{"formula": "monoclinic ZrO2", "sg": "P21/c", "case": "Al on Zr's site next to Y on Zr's site, charge -1, spin 1/2, about C1 symmetry, nucleus: Zr with 7 O at 2.03 to 2.33 Å, 3.72 Å from the atom with the most spin", "xc": "HSE", "remark": "this charge is never the stable one", "quadrupole coupling eQVzz/h of ⁹¹Zr [MHz]": -28.5, "field-gradient asymmetry η": 0.21, "net spin on the atom (in its Voronoi cell) [electrons]": -0.001, "net d spin on the atom (in its PAW sphere) [electrons]": -0.001}